First-principles data

At the DFT (r2SCAN) level, the manganese rhodium silicide Mn2RhSi (space group No. 119) shows a D(EF) of 0.51 per eV per atom. At the DFT (r2SCAN) level, the Au-Ni-Al compound Au2NiAl (space group No. 99) shows a D(EF) of 0.34 per eV per atom. According to DFT (r2SCAN), Ba6ZnIn5 (space group Cmmm) has a D(EF) of 0.79 per eV per atom. At the DFT (r2SCAN) level, the V-Ni-Rh compound VNi2Rh (space group No. 59) shows a D(EF) of 0.55 per eV per atom.